Calculated properties

Q: What does r²SCAN give for a Ga atom (bonded to 5 O; 3.92 Å from the defect) at an O vacancy holding one H (charge +1; as H on metal; the missing O was bonded to 1 In and 2 Ga; nearest metals Ga at 1.9 Å, In at 2.1 Å, Ga at 2.4 Å, Zn at 2.8 Å and In at 3.6 Å) in amorphous In-Ga-Zn oxide (In:Ga:Zn = 1:2:1) (remark: not checked against measurements; a learned potential made the glass; without the cell's charged background, about 0.2 eV higher per unit of positive charge; with the core hole its sign may differ)?
A: The Ga 1s XPS binding energy shift (initial-state approximation) referenced to the mean of all Ga sites in the defect-free film is 0.09 eV and the initial-state contribution to the Ga 1s binding energy shift, referenced to the same atom with no defect present is -0.01 eV.

Q: What does HSE06 ΔSCF give for an O atom (bonded to 1 B at 1.33 Å and 1 Si at 1.66 Å with an angle of 145°; bonded to the added B; 0.3 Å into the Si from the interface) at a Si dangling bond (backed by two Si and one O) with B in place of the Si (charge 0; 1.1 Å into the Si from the interface) in a stack of HfO2 on Si(001) (remark: atoms' shifts narrowly missed their lab check; one small model of the interface)?
A: The O 1s core-level shift relative to the same atom in the defect-free structure is 0.48 eV.

Task: estimate the ωB97M-V//r2SCAN+rVV10 result for the ligand transfer F* + B(OCH3)3 → OCH3* + BF(OCH3)2, which hands OCH3 to a top Hf atom (originally bonded to 5 F and 3 O) on fluorinated monoclinic HfO2(-111), with 18.3 F per nm² (1.31 nm² cell) (remark: r2SCAN+rVV10 missed its lab check on barriers; a higher saddle may lie on the way; the barrier may be largely the molecule's release from another site; the starting site has a lower form; the surface is metastable, as it has a lower form).
Answer: activation energy from the adsorbed state 1.00 eV and E$_{TS}$ − E$_{separated}$ reactants -0.03 eV

Task: estimate the DLPNO-CCSD(T)/CBS//B3LYP-D4 plus ωB97M-V/SMD solvation result for the aqueous reaction Si(NH2)3(OSi(OH)3) + H3PO4 → Si(OH)(NH2)3 + Si(OH)3(OP(O)(OH)2) (in pure water, 1 M undissociated molecules, continuum solvation only) (remark: checked against only a few measurements).
Answer: ΔG$_{rxn}$ at 25 °C 12.0 kJ/mol

Task: estimate the PBEsol ΔSCF on r2SCAN geometries result for a silicon–fluorine defect pair (Si$_\text{C}$–F$_\text{i}$) in 4H-silicon carbide (4H polytype, charge +3, on the C site with 4 Si at 1.89 Å, atom: Si with 1 F at 1.72 Å, 1 C at 1.97 Å and 3 Si at 2.17 to 2.56 Å, part of the defect) (remark: such values missed their lab check; the frozen core may make Si's shifts 10 to 20% too large).
Answer: Si 2p core-level shift with respect to the site-averaged pristine bulk value 1.49 eV

Task: estimate the rev-vdW-DF2 on r2SCAN+rVV10 geometries result for one Ne atom in GeSe$_{2}$ in non-crystalline form (guest in the most stable position of one cell, its centre 3.45 Å from the nearest atom of the empty glass, nearest guest–host pair Ne–Se at 3.50 Å) (remark: not checked against measurements; a learned potential made the glass).
Answer: energy of solution from the gas phase (negative if energetically favourable) -0.08 eV

Task: estimate the rev-vdW-DF2 result for the CH$_{4}$/Ir(100) adsorption system (remark: this method missed its lab check on binding energies).
Answer: adsorption Gibbs free energy ΔG$_{ads}$(T, p) at T = 200 °C and p = 10 Pa, harmonic approximation 0.65 eV, adsorption Gibbs free energy ΔG$_{ads}$(T, p) at T = 300 °C and p = 10 Pa, harmonic approximation 0.80 eV and adsorption Gibbs free energy ΔG$_{ads}$(T, p) at T = 400 °C and p = 10 Pa, harmonic approximation 0.95 eV

Q: What does r2SCAN+rVV10 give for the reaction Ga-O + HBr → Ga-Br + H-O of one molecule with one Ga-O bond in InGaZnO$_{4}$ in non-crystalline form (attack on the Ga of one GaO5 unit, at a 1.91 Å bond selected for a low-lying product, leaving O shared by 3 Ga at 125° and 131° to that bond) (remark: this method missed its lab check on reaction energies; a learned potential made the glass; other bonds change too; the search is unsure in glasses with a metal; the molecule falls apart with no barrier; includes a lasting rearrangement of the glass)?
A: The ΔG of reaction at 25 °C, 1 bar per gas is -0.38 eV, the ΔG of reaction at 400 °C, 1 bar per gas is 0.19 eV and the ΔG of reaction at 900 °C, 1 bar per gas is 0.94 eV.

Task: estimate the PBEsol result for (Zn, Hf)-codoped Al$_{0.75}$Sc$_{0.25}$N in the rocksalt structure (8.33% and 8.33% of cation sites, respectively) (σ = 0, single SQS configuration, Al$_{28}$Sc$_{12}$Hf$_{4}$Zn$_{4}$N$_{48}$) (remark: the same calculation in r2SCAN+rVV10 missed its lab check).
Answer: energy referenced to the wurtzite polymorph 34.2 meV per formula unit

Q: What does r2SCAN-D4/SMD//B3LYP-D4 with no outer waters give for the aqueous conversion of [Ti(C2H3O2)2(OH)3]⁻ (distorted octahedral, singlet, ligand bound by 3 carboxyl O) to [TiO(C2H3O2)2(OH)]⁻ (octahedral, singlet, ligand bound by 4 carboxyl O) (balanced by liquid water; ligand, in any protonation state: acetate) (remark: not checked against measurements)?
A: The standard-state Gibbs free energy change (25 °C) is 5.5 kJ/mol.

Q: What does r2SCAN+rVV10 give for a free-standing (001) film of 6 cation layers cut from monoclinic (P21/c) Hf0.5Zr0.5O2 (Hf and Zr in alternate planes, 2×1 cell, bare, doped with 1 N for O and 1 F for O per 53 Å² cell, dopants in the middle layers) (remark: not checked against measurements)?
A: The shortest interatomic distance between F and N is 3.87 angstrom and the mean change of the bond vectors well away from the dopants is 0.02 angstrom.

Q: What does a mean-field microkinetic model on r2SCAN+rVV10//rev-vdW-DF2 (worse than guessing on published processes) give for TiSi$_{2}$ growth on the Si-terminated (111) surface of C54-phase TiSi$_{2}$ by thermal ALD with Ti(N(CH$_{3}$)$_{2}$)4 first and Si$_{2}$H$_{6}$ second (doses: 10 Pa for 2 s then 100 Pa for 10 s, with 5 s purges) (remark: this model missed its lab check; growth from the precursor alone may be false; the model has no sink for the precursor's carbon, so any that stays limits growth; saturation is unsure, as dense layers rebuild the surface; no growth of TiSi2, with solid SiC favoured; that may be false, as this functional puts deposition too far uphill)?
A: The net Si gain per ALD cycle at a substrate temperature of 100 °C is 0.0062 atoms/nm².

Q: What does HSE06 give for Al on Ti's site next to F on O's site in tetragonal SrTiO3 (space group I4/mcm) (charge +1, spin 1/2, on the O site with 4 Sr and 2 Ti at a mean 2.49 Å, about C1 symmetry, nucleus: O with 1 Al at 1.87 Å, 1 Ti at 2.18 Å and 3 Sr at 2.72 to 2.82 Å, with the most spin, mean of 2 alike) (remark: some of the distortion may be the host's own)?
A: The smallest-magnitude principal value of the ¹⁷O hyperfine tensor is 29.2 MHz, the principal component of A(¹⁷O) with the second-largest magnitude is 29.8 MHz, the principal component of A(¹⁷O) with the largest absolute value is -189 MHz and the core contribution to the ¹⁷O Fermi contact term is 62.6 MHz.

Q: What does PBEsol on r2SCAN geometries give for interstitial Ge in amorphous Mo$_{2}$C (largest interstitial voids as initial sites, relaxed, arithmetic mean over sites) (remark: the same calculation in r2SCAN missed its lab check; a learned potential made the glass; some hops end in hardly any well; some hops don't start from their lowest state; single hops understate the barrier to diffusion)?
A: The activation energy of the lowest-barrier elementary jump is 1.86 eV and the E$_{sol}$ at the TS of the minimum-barrier hop (vs. bulk Ge) is 2.79 eV.

Task: estimate the RPBE on rescaled r2SCAN geometries (VASP) result for In solute atom at an Au lattice site, coherent TB on (111), in gold (space group Fm$\bar{3}$m) (bulk site taken as the zero of energy) (remark: not checked against measurements).
Answer: E$_{site}$ at d = 0.0 Å from the fault center (hexagonal layer) -0.035 eV and site energy at 2.4 Å from the fault center (cubic stacking) -0.022 eV

Q: What does HISS give for a zirconium–vacancy defect pair (Zr$_\text{Si}$–V$_\text{O}$) in α-quartz silica (total magnetic moment 0 μB for q = 0 and 1 μB for q = -1) (remark: such values missed their lab check)?
A: The vertical transition energy for radiative electron capture, initial charge state 0 is 0.38 eV, the E$_{abs}$ for electron photoemission to the conduction band from q = -1 (vertical) is 2.60 eV, the vertical photoluminescence energy for hole capture at charge -1 is 6.37 eV and the vertical optical transition energy for hole ionization at q = 0 is 8.59 eV.

Q: What does r2SCAN+rVV10 give for the etch step (*Si)2(*SiF)SiF + F2(g) → (*Si)2SiF2 + *SiF2 (F2 breaking the Si-Si dimer bond; doped with As; As in place of a subsurface Si, two bonds from the site) on (100) silicon with a 2×1 dimer reconstruction and every dimer atom singly F-terminated (1.18 nm² surface cell) (remark: a state is metallic, and so sensitive to the k-mesh; for very heavy doping, and the dopant's effect is uncertain by about 0.1 eV)?
A: The post-reaction outward dipole of the simulation cell minus that of the pre-reaction surface (any gas-phase product excluded) is 0.00 e Å.

Task: estimate the rev-vdW-DF2 result for the reaction AlH(CH3)2* → Al(CH3)2* + H* on Al-terminated Al3Ta(110) precovered with 5.7 I per nm² (1.4 nm² cell) (remark: this method puts whole depositions too far uphill; an adsorbed state may be short-lived).
Answer: ΔE$_{r}$ (each adsorbed species calculated separately) -0.45 eV

Task: estimate the DD-PBE0 on HSE06 geometries result for a lanthanum–tantalum defect pair (La$_\text{Zr}$–Ta$_\text{Zr}$) in baddeleyite (zirconium dioxide) (charge -1, spin 1/2, about C1 symmetry, nucleus: Zr with 7 O at 2.02 to 2.29 Å, 3.96 Å from the atom with the most spin) (remark: not checked against measurements).
Answer: C$_{Q}$(⁹¹Zr) -30.4 MHz

Q: What does transition-state theory on PBEsol with r2SCAN+rVV10's prefactor give for a single Bi atom adsorbed at the B step edge (triangular microfacet) of Cu(111) (remark: the same calculation in r2SCAN+rVV10 missed its lab check on barriers; only a scale, as the barrier is under 3 kT)?
A: The terrace site-to-site jump frequency per path at 25 °C is 2.8e+11 s⁻¹, the terrace site-to-site jump frequency per path at 100 °C is 3.6e+11 s⁻¹, the terrace site-to-site jump frequency per path at 250 °C is 4.8e+11 s⁻¹ and the terrace site-to-site jump frequency per path at 400 °C is 5.7e+11 s⁻¹.

Task: estimate the r²SCAN result for an O atom (bonded to 2 In and 1 Ga; 2.78 Å from the defect) at an O vacancy holding one H (charge +1; as H on metal; the missing O was bonded to 4 In; nearest metals In at 2.2 Å, In at 2.4 Å, In at 2.6 Å, In at 2.7 Å and Ga at 2.9 Å) in amorphous indium gallium oxide with an atomic In:Ga ratio of 3:1 (remark: such values missed their lab check; a learned potential made the glass).
Answer: ¹⁷O quadrupolar coupling constant C_Q 4.40 MHz and electric-field-gradient (EFG) asymmetry η 0.11

Task: estimate the LAK on r2SCAN geometries result for an O atom (bonded to 1 Ga and 3 Zn; to 1 Ga and 2 Zn without the defect; 2.52 Å from the defect) at interstitial H (charge -1; as H on metal; nearest metals Zn at 1.7 Å, Zn at 1.7 Å, Ga at 2.6 Å, Ga at 3.0 Å and Zn at 3.4 Å) in amorphous gallium zinc oxide with an atomic Ga:Zn ratio of 1:1 (remark: such values missed their lab check; a learned potential made the glass; the structure isn't a minimum in HSE06; usually not the lowest form at this charge).
Answer: ¹⁷O quadrupolar coupling constant C_Q 2.34 MHz

Q: What does HSE06 on r2SCAN geometries give for F-43m InSb containing 9.0×10²⁰ cm⁻³ of N_Sb defects (6.25% of Sb sites) (neutral dopants in a periodic supercell, lattice constants fixed at the undoped r2SCAN+rVV10 values, without SOC) (remark: this method missed its lab check; the doped cell's gap is inverted; the doped cell is a semimetal)?
A: The calculated E$_{g}$(doped) − E$_{g}$(undoped), taken between host-like band edges is -0.728 eV.

Q: What does HSE06 give for a hafnium–vacancy defect pair (Hf$_\text{Al}$–V$_\text{Al}$) in sapphire (aluminum oxide) (charge -3, spin 1/2, about C1 symmetry, nucleus: Al with 6 O at 1.86 to 1.95 Å, part of the defect, 3.58 Å from the atom with the most spin) (remark: the sign means little, as η is near 1)?
A: The ²⁷Al C$_{Q}$ is 5.14 MHz and the EFG asymmetry (V$_{xx}$ − V$_{yy}$)/V$_{zz}$ is 0.99.

Q: What does r²SCAN give for an In atom (bonded to 6 O; 3.37 Å from the defect) at interstitial H (charge -1; as H on metal; nearest metals Zn at 1.6 Å, In at 2.0 Å, In at 2.7 Å, Ga at 3.1 Å and In at 3.4 Å) in amorphous In-Ga-Zn oxide (In:Ga:Zn = 3:1:1) (remark: such values missed their lab check, which had only other elements; a learned potential made the glass; usually not the lowest form at this charge)?
A: The ¹¹⁵In NMR quadrupolar coupling parameter C_Q is -187 MHz and the electric-field-gradient (EFG) asymmetry η is 0.26.

Task: estimate the r²SCAN result for an O atom (bonded to 4 Zn; 3.91 Å from the defect) at interstitial H (charge +1; as a hydroxyl; nearest metals Zn at 2.3 Å, Zn at 2.4 Å, Zn at 2.5 Å, Zn at 2.8 Å and In at 3.3 Å) in amorphous indium zinc oxide with an atomic In:Zn ratio of 1:3 (remark: such values missed their lab check; a learned potential made the glass; includes a lasting rearrangement of the glass).
Answer: ¹⁷O quadrupolar coupling constant C_Q 2.37 MHz and electric-field-gradient (EFG) asymmetry η 0.18

Task: estimate the LAK on r2SCAN geometries result for an O atom (bonded to 2 Ga and 2 Zn; to 2 Ga and 1 Zn without the defect; 2.56 Å from the defect) at an O vacancy holding one H (charge -1; as H on metal; the missing O was bonded to 2 Ga and 2 Zn; nearest metals Zn at 1.3 Å, Ga at 1.9 Å, Ga at 2.4 Å, Zn at 2.5 Å and Zn at 2.9 Å) in amorphous In-Ga-Zn-O (In:Ga:Zn = 1:1:4) (remark: such values missed their lab check; a learned potential made the glass; metals trap two of the electrons, and in HSE06 such forms are almost never as stable as charge +1).
Answer: ¹⁷O quadrupolar coupling constant C_Q 3.75 MHz

Task: estimate the r2SCAN+rVV10//rev-vdW-DF2 result for MoH2(EtCp)2 adsorbed on Mo(110) precovered with 9.1 O per nm² (surface cell area 1.75 nm²) (remark: the same calculation in rev-vdW-DF2 missed its lab check on clean surfaces; an adsorbate's ring lies on the surface, and has nearly left its metal; it may split as it lands).
Answer: E$_{ads}$ − E$_{ads}$(clean surface), positive if weaker 1.27 eV

Q: What does HSE06 give for nickel at the silicon position in disilicon dinitride oxide (space group Cmc2$_{1}$) (charge 0, spin 2, about C1 symmetry, nucleus: O with 2 Si at 1.61 to 1.63 Å, 3.77 Å from the atom with the most spin)?
A: The smallest-magnitude principal value of the ¹⁷O hyperfine tensor is -1.71 MHz, the principal component of A(¹⁷O) with the second-largest magnitude is -1.89 MHz, the principal component of A(¹⁷O) with the largest absolute value is -4.94 MHz and the core contribution to the ¹⁷O Fermi contact term is 0.73 MHz.

Task: estimate the PBEsol result for a single In atom adsorbed at the B step edge (triangular microfacet) of Rh(111) (remark: the same calculation in r2SCAN+rVV10 missed its lab check on metal adatoms).
Answer: ΔE$_{ads}$ at the bottom of the step, from the free atom (negative for exothermic adsorption) -4.496 eV

Task: estimate the r2SCAN+rVV10 with PBEsol's Born charges and ε∞ result for perovskite-type SrZrO$_{3}$ in which tin replaces 6 of the zirconium atoms in 8 formula units (monodomain at 0 K and constant strain, one unstressed quasi-random configuration, SG P21/m, pseudocubic lattice parameters a ≤ b ≤ c) (remark: this method missed its lab check).
Answer: average static permittivity ⟨ε$_{s}$⟩ 18.7, static dielectric constant along a 18.4, static permittivity ε$_{b}$ 18.0 and static dielectric tensor component ε$_{cc}$ 19.7

Q: What does G0W0@ωB97X-D3(BJ)//ωB97X-D3(BJ) give for gaseous Ir(PF3)4 (name: tetrakis(trifluorophosphine)iridium) (remark: not checked against measurements)?
A: The ionisation energy of occupied level 13, counted from the highest, degenerate levels grouped is 16.1 eV, the ionisation energy of occupied level 14, counted from the highest, degenerate levels grouped is 16.5 eV, the ionisation energy of occupied level 15, counted from the highest, degenerate levels grouped is 16.7 eV, the ionisation energy of occupied level 16, counted from the highest, degenerate levels grouped is 17.7 eV, the ionisation energy of occupied level 17, counted from the highest, degenerate levels grouped is 18.9 eV and the ionisation energy of occupied level 18, counted from the highest, degenerate levels grouped is 19.6 eV.